Computed values

rhombohedral In3Ga2N4As [No. 160], +2.25% [0001] uniaxial strain by r²SCAN => density of states within about 0.2 eV of the Fermi energy 0.052 states/eV per atom, strain-induced change in total energy 4.969 meV/atom, uniaxial stress (tension positive) 4.531 GPa